We ran HSE06 on r²SCAN+rVV10 geometries on (Ca, Zr) co-doped layered hexagonal AlN with 16.7% Ca and 16.7% Zr on the cation sites, layers held flat (stress-free, one quasi-random Al32Ca8Zr8N48 cell) (remark: not checked against measurements) and found that its energy relative to the wurtzite phase is 160.9 meV per formula unit. We ran DFT (PBEsol) on planar-constrained hexagonal h-Al$_{0.83}$Sc$_{0.17}$N with 50% of the cations replaced by Ga (stress-free, one quasi-random Ga24Al16Sc8N48 cell) (remark: not checked against measurements) and found that its energy relative to the wurtzite phase is 255.6 meV per formula unit. We ran DFT-LDA on cubic rocksalt (B1) Al$_{0.83}$Sc$_{0.17}$N with 16.7% gadolinium substitution on the cation sublattice (stress-free, one quasi-random Al32Sc8Gd8N48 cell) (remark: the same calculation in r2SCAN+rVV10 missed its lab check) and found that its energy relative to the wurtzite phase is 160.3 meV per formula unit. When cubic zinc-blende Al$_{0.67}$Sc$_{0.33}$N with Si substituted on 12.5% of the cation sites and 4.17% of the cation sites left vacant for charge compensation (stress-free, one quasi-random Al24Sc16Si6N48 cell) is calculated with DFT (PBEsol) (remark: not checked against measurements), the energy relative to the wurtzite phase is 97.1 meV per formula unit. When zinc blende Al$_{0.75}$Sc$_{0.25}$N co-doped with 2.08% Ca and 2.08% Zr on the cation sites (stress-free, one quasi-random Al34Sc12ZrCaN48 cell) is calculated with r2SCAN meta-GGA (remark: not checked against measurements), the energy relative to the wurtzite phase is 115.4 meV per formula unit. When rock salt AlN with Ca on 8.33% of the cation sites and V on 4.17% of the cation sites (stress-free, one quasi-random Al42Ca4V2N48 cell) is calculated with DFT (PBEsol) (remark: the same calculation in r2SCAN+rVV10 missed its lab check), the energy relative to the wurtzite phase is 236.7 meV per formula unit. We ran r2SCAN meta-GGA on zinc blende AlN co-doped with 25% Mg and 25% Zr on the cation sites (stress-free, one quasi-random Al24Mg12Zr12N48 cell) (remark: not checked against measurements) and found that its energy relative to the wurtzite phase is 99.6 meV per formula unit. When zinc blende GaN with Ca on 6.25% of the cation sites and compensating vacancies on 2.08% of the N sites (stress-free, one quasi-random Ga45Ca3N47 cell) is calculated with r²SCAN+rVV10 (remark: not checked against measurements), the energy relative to the wurtzite phase is 23.1 meV per formula unit. When GaN in the flat-layer P6_3/mmc-type hexagonal structure (planarity imposed), cation sites 18.8% occupied by Hf and 6.25% vacant for charge neutrality (stress-free, one quasi-random Ga36Hf9N48 cell) is calculated with DFT (PBEsol) (remark: not checked against measurements), the energy relative to the wurtzite phase is 215.5 meV per formula unit. We ran DFT (PBEsol) on rock salt GaN with Zn on 25% of the cation sites and Ti on 25% of the cation sites (stress-free, one quasi-random Ga24Zn12Ti12N48 cell) (remark: the same calculation in r2SCAN+rVV10 missed its lab check) and found that its energy relative to the wurtzite phase is 429.5 meV per formula unit. We ran r²SCAN+rVV10 on sphalerite-structure ZnO:Mg (66.7 at.% of cations) (stress-free, one quasi-random Mg32Zn16O48 cell) (remark: not checked against measurements) and found that its energy relative to the wurtzite phase is 46.3 meV per formula unit. When rock-salt AlN co-doped with 4.17 at.% Ca and 4.17 at.% Hf (cation basis) (stress-free, one quasi-random Al44Ca2Hf2N48 cell) is calculated with DFT-LDA (remark: the same calculation in r2SCAN+rVV10 missed its lab check), the energy relative to the wurtzite phase is 186.9 meV per formula unit.